| compound | symmetry | method | mean atomic volume [Å³/atom] |
|---|---|---|---|
| RbBa2TaO5 | No. 71 | MACE-MPA-0+D3(BJ) (machine-learned potential) | 18 |